DFT results

PET-OMAD-S (machine-learned potential) predicts that AsCdGeP [Pc] has a transverse speed of sound in a polycrystal of 2.418 km/s and an elastic Debye temperature of 280.9 K.

TPSS gives Cu₂MgMnN [P4/mmm] a volume of 12 Å³ per atom.

AM05 predicts that AsTe [Fm3̄m] has an energy of formation of 0.1 eV per atom.

PBEsol+SOC gives CuGa₃Nd [I4mm] a net moment of 0.7 μB per atom.

hybrid DFT (HSE06) predicts that MgNa₂SnTe₄ [I4̄] (remark: doubtful: it relaxed to a cell whose proportions differ from the given one's by over 8%) has an energy of formation of -0.8 eV per atom.

DFT (r2SCAN) gives Ga₂NSb [P3m1] a lowest optical phonon at the zone centre (negative if imaginary) of 59.92 cm⁻¹.

PBEsol+D3 gives HgMgP₄Sn₂ [I4̄] a lowest optical phonon at the zone centre (negative if imaginary) of 55.14 cm⁻¹.

DFT-PBEsol predicts that CoGdPb₅ [P4/mmm] (under biaxial strain of +2% in the (001) plane) has a net moment of 1.1 μB per atom.